| Formula | Symmetry | System | Functional | Remark | Result |
|---|---|---|---|---|---|
| rhombohedral NiGaV3Se8 | R3m | - | DFT (r2SCAN) | - | net magnetic moment μ 0.00 μB/atom |
| triclinic AgH3C5O3S | P-1 | holes | HSE06 + SOC | - | S at carrier concentration 1e+18 cm⁻³ and T = 900 K 775 μV K⁻¹; S at carrier concentration 1e+19 cm⁻³ and T = 900 K 576 μV K⁻¹; S at carrier concentration 1e+20 cm⁻³ and T = 900 K 378 μV K⁻¹; S at carrier concentration 1e+21 cm⁻³ and T = 900 K 174 μV K⁻¹ |
| triclinic Bi4O7 | P-1 | holes | r2SCAN + SOC | The undoped crystal's own electrons and holes change the coefficient by 10 μV/K or more up to 10¹⁸ per cm³ at 900 K, and the second set's often at heavier doping and lower temperature too. Those values hang on the gap, and on giving electrons and holes the same relaxation time. r2SCAN usually makes a gap too narrow. HSE06 gives these bands a gap of 2.14 eV | S at carrier concentration 1e+18 cm⁻³ and T = 900 K 764 μV K⁻¹; S at carrier concentration 1e+19 cm⁻³ and T = 900 K 587 μV K⁻¹; S at carrier concentration 1e+20 cm⁻³ and T = 900 K 388 μV K⁻¹; S at carrier concentration 1e+21 cm⁻³ and T = 900 K 188 μV K⁻¹ |
| monoclinic Zn2TiF8 | C2/m | - | DFT (r2SCAN) | - | phonon contribution to the Helmholtz free energy (T = 50 K) 53 meV atom⁻¹; phonon contribution to the Helmholtz free energy (T = 100 K) 51 meV atom⁻¹; phonon contribution to the Helmholtz free energy (T = 200 K) 39 meV atom⁻¹; phonon contribution to the Helmholtz free energy (T = 298 K) 18 meV atom⁻¹; phonon contribution to the Helmholtz free energy (T = 600 K) -83 meV atom⁻¹; phonon contribution to the Helmholtz free energy (T = 1000 K) -275 meV atom⁻¹ |